DFT results

magnesium orthovanadate (0001) [R-3m], 13.7-Å-thick slab by TASK => calculated direct band gap 1.754 eV [experiment: bulk Mg3V2O8 (Cmce): optical gap 3.85 eV (fundamental absorption boundary, optical absorption)]